r²SCAN run on La2Ir4AlSi3 (space group P-4m2, tetragonal) finished: unscreened plasma energy of free electrons = 3.90 eV, least unscreened plasma energy over polarisations = 2.81 eV, lowest plasmon = 16.35 eV, sunlight absorbed by an opaque piece = 46 %, daylight through a 10 nm film = 30 %, width of hyperbolic range = 0.00 eV
r²SCAN run on SrRuPdSn2 (space group P4/nmm, tetragonal) finished: unscreened plasma energy of free electrons = 4.12 eV, least unscreened plasma energy over polarisations = 2.87 eV, lowest plasmon = 12.10 eV, plasmonic quality −ε1/ε2 at 633 nm = 0.42, sunlight absorbed by an opaque piece = 41 %, daylight through a 10 nm film = 36 %